Calculated properties

At the r²SCAN+rVV10 level, PuSb (space group P4/mmm, #123) shows an electric field gradient Vzz at Sb of 31.7 ×10²¹ V/m², a magnitude of the Sb quadrupole coupling constant of 416 MHz and a highest zero-field quadrupole resonance frequency of the Sb nuclei of 125 MHz.
According to r²SCAN+rVV10, PbIrF7 (space group P-1, #2) has an electric field gradient Vzz at Ir of 37.7 ×10²¹ V/m², a η of the EFG at Ir of 0.14, a magnitude of the Ir quadrupole coupling constant of 743 MHz and a highest zero-field quadrupole resonance frequency of the Ir nuclei of 373 MHz.
According to r²SCAN with HSE06 band edges, F on O's site in Mg4Nb2O9 (space group P-3c1) (site 6f at 0.29 0 0.25, in the growth that favours it most) (remark: further charges may be stable) has a midgap formation energy of -0.75 eV.
At the r²SCAN with HSE06 band edges level, the Zr3Au/InGaP2(110) metal-semiconductor junction (remark: this method failed its lab check) shows a Schottky barrier to the conduction band of 0.42 eV and a Schottky barrier to the valence band of 1.32 eV.
At the r²SCAN with spin–orbit coupling level, SrLaMg2Co (space group P4/mmm, #123) shows a magnetocrystalline anisotropy coefficient of 0.096 MJ/m³ and an E_MCA of 0.085 meV per magnetic atom.
At the r2SCAN level, Cu4Au4In (space group I4/m, #87) shows an electric field gradient Vzz at Au of -4.82 ×10²¹ V/m² and a η of the EFG at Au of 0.73.
At the r²SCAN+rVV10 level, Na2LiHgBr5 (space group Cmc21, #36) shows an electric field gradient Vzz at Hg of -9.62 ×10²¹ V/m² and a η of the EFG at Hg of 0.19.
According to r²SCAN with HSE06 band edges, Ge on Al's site in α-Al2O3 (space group R-3c) (in the growth that favours it most) has a midgap formation energy of 0.95 eV.